DFT results

wz-ZnS with a cation-site Mg concentration of 50%, stress-free, Zn24Mg24S48 SQS supercell, one configuration, monodomain by HSE (remark: not checked against measurements) -> piezoelectric coefficient e33 0.40 C/m2, piezoelectric coefficient e31 -0.20 C/m2, piezoelectric coefficient e15 -0.15 C/m2, piezoelectric stress constant e31,f of a clamped thin film -0.35 C/m2
polar orthorhombic (Pca21) HfO2 with Sc on 6.25% of the cation sites and P on 6.25% of the cation sites, stress-free, one quasi-random Hf28Sc2P2O64 cell, single domain, axis 1 the long one and 3 along the polarization as counted from fluorite by GGA-PBEsol (remark: not checked against measurements) -> piezoelectric coefficient e33 -1.34 C/m2, piezoelectric coefficient e31 -1.48 C/m2, piezoelectric coefficient e32 -1.62 C/m2, piezoelectric coefficient e15 -0.33 C/m2, piezoelectric coefficient e24 0.86 C/m2
polar orthorhombic (Pca21) Hf0.75Zr0.25O2 with Ca on 3.12% of the cation sites and compensating vacancies on 1.56% of the O sites, stress-free, one quasi-random Hf23Zr8CaO63 cell, single domain, axis 1 the long one and 3 along the polarization as counted from fluorite by r²SCAN+rVV10 (remark: not checked against measurements) -> piezoelectric coefficient e33 -1.36 C/m2, piezoelectric coefficient e31 -1.31 C/m2, piezoelectric coefficient e32 -1.53 C/m2, piezoelectric coefficient e15 -0.20 C/m2, piezoelectric coefficient e24 0.61 C/m2
(Be, Ti)-codoped w-AlN with Be on 4.17% and Ti on 4.17% of cation sites, stress-free, Al44Be2Ti2N48 SQS supercell, one configuration, monodomain by HSE (remark: not checked against measurements) -> piezoelectric coefficient e33 1.57 C/m2, piezoelectric coefficient e31 -0.54 C/m2, piezoelectric coefficient e15 -0.26 C/m2, piezoelectric stress constant e31,f of a clamped thin film -1.03 C/m2